DFT results

Compound; Symmetry; System; Theory; Result
Al3LuLa2O9; Cmmm, orthorhombic; at 2.5 gigapascals; DFT-PBE; "longest distance from La to its first shell of neighbours 2.774 Å; change in volume -1.232 %"
LaBi3O8; Cm; +1.5% biaxial strain in the (100) plane; DFT (r2SCAN); "longest distance from La to its first shell of neighbours 2.634 Å; strain normal to the (100) plane -1.052 %"